Calculated properties

Q: What does r2SCAN meta-GGA give for HfBeB (P-6m2, no. 187)?
A: The formation enthalpy is -0.7 eV/atom.

Experimentally, TaS2 (hexagonal) has a formation enthalpy of -354 kJ/mol (298 K).
Task: estimate the optB86b-vdW result for 1T-TaS2.
Answer: formation enthalpy -1.1 eV/atom

Task: estimate the r²SCAN+rVV10 result for MoB2S4 (P-6m2).
Answer: formation enthalpy -0.7 eV/atom

Task: estimate the r2SCAN meta-GGA result for MgSi2O5 (Ccc2).
Answer: formation enthalpy -3.0 eV/atom

Q: What does r²SCAN+rVV10 give for SrGa2Ge2As2 (R-3m)?
A: The formation enthalpy is -0.6 eV/atom.

Q: What does r2SCAN meta-GGA give for PdGa2 (Fm-3m, no. 225)?
A: The formation enthalpy is -0.4 eV/atom.

Q: What does r2SCAN meta-GGA give for Sc3CoGa2Al9 (P4/mmm, no. 123)?
A: The formation enthalpy is -0.5 eV/atom.

Task: estimate the r2SCAN meta-GGA result for Mn5FeAs4 (P-4m2, no. 115).
Answer: formation enthalpy -0.3 eV/atom

Measurements on Ti5Si3 (P63/mcm) find a formation enthalpy of -579.8 kJ/mol (298 K).
Q: What does DFT (PBEsol) give for Ti5Si3 (I4/mcm, no. 140)?
A: The formation enthalpy is -0.8 eV/atom.

Q: What does rev-vdW-DF2 give for Ge3As2Te6 (Cm)?
A: The formation enthalpy is -0.1 eV/atom.

Q: What does r²SCAN+rVV10 give for BaCd4S5 (P-4m2, no. 115)?
A: The formation enthalpy is -1.1 eV/atom.

Q: What does r2SCAN meta-GGA give for TcGe (Pnma, no. 62)?
A: The formation enthalpy is -0.1 eV/atom.

Task: estimate the r2SCAN meta-GGA result for CdO2 (P42/mnm, no. 136).
Answer: formation enthalpy -0.2 eV/atom

Q: What does r²SCAN+D4 give for Y4HfN3Cl4 (R-3m, no. 166)?
A: The formation enthalpy is -2.2 eV/atom.

Q: What does r²SCAN+rVV10 give for Cs3AsS3 (P213, no. 198)?
A: The formation enthalpy is -1.1 eV/atom.

Q: What does r2SCAN meta-GGA give for BeZnSnGeAs4 (I-4, no. 82)?
A: The formation enthalpy is -0.2 eV/atom.